## zinc-blende aluminium arsenide (F-43m, no. 216), -1.5% biaxial strain in the (001) plane
PET-OMat-S (machine-learned potential) results
energy relative to the unstrained structure: 3.729 meV/atom
mean in-plane stress σ∥ (positive = tensile): -1.695 GPa

## TiTa2Sb (Ama2)
HSE06 results
calculated bandgap: 0.00 eV

## LaCaNaBr6 (P3, no. 143), -1.5% biaxial strain in the (11-20) plane
PBEsol results
min. optical phonon freq. at Γ (imag. as negative): 43.85 cm⁻¹
⟨ε∞⟩: 4.323
zero-frequency electronic refractive index (directional average): 2.079

## MoTa2N3 (P-62c, no. 190)
r2SCAN results
calculated bandgap: 0.00 eV

## AlGaN2 (P-4m2, no. 115)
PBEsol on HSE06 bands + SOC results
orientation-averaged electron mobility at 300 K: 1107 cm²/(V s)
in-plane (basal) electron mobility at 300 K: 1107 cm²/(V s)
electron mobility along the c axis at 300 K: 1107 cm²/(V s)
mean electron mobility in the plane of strain at 300 K: 1107 cm²/(V s)
300 K electron mobility, perpendicular to the plane of strain: 1107 cm²/(V s)
experiment: Al0.5Ga0.5N (alloy, P63mc): electron mobility 74 cm²/(V s) (film, 4.4e+18 carriers per cm³, n-type, Si-In co-doped)

## AlBN2 (P3m1, no. 156), at 4 GPa
HSE06 results
calculated minimum direct band gap: 6.716 eV

## pyrite-type stannic oxide, +1.5% shear strain between [110] and [001]
LDA results
energy relative to the unstrained structure: 0.914 meV/atom
shear component of the stress tensor: 1.757 GPa

## NiFe3Hf8 (P422, no. 89)
LDA results
density of electronic states g(E) within roughly 0.4 eV on either side of the Fermi level: 0.983 states/eV per atom

## SnGe2SiO8 (Cmmm, no. 65)
r²SCAN0 results
calculated bandgap: 5.08 eV

## Y2ScInN4 (Cmmm)
PBEsol results
remark: without LO-TO splitting
highest Γ-point phonon frequency: 616 cm⁻¹

## AlIn4Ir4B (C2/m, no. 12)
MACE-MPA-0 (machine-learned potential) results
Debye temperature from elastic wave velocities: 273.5 K

## ZnTiTa (P4/nmm)
MACE-MPA-0 (machine-learned potential) results
remark: without LO-TO splitting
highest Γ-point phonon frequency: 208 cm⁻¹

## layered lithium niobite, -3% uniaxial strain along [11-20], other dimensions held
PBEsol results
low-frequency dielectric constant: 14.0

## Y2SbSe (C2/m, no. 12)
r2SCAN results
cell volume per atom: 26.9 Å^3/atom

## LiKO (Cmce, no. 64), +0.75% shear strain between [100] and [010]
LDA (VWN) results
calculated bandgap: 2.53 eV

## NbHf2YO8 (I-4, no. 82)
PBEsol results
electron effective mass m*: 2.13 m0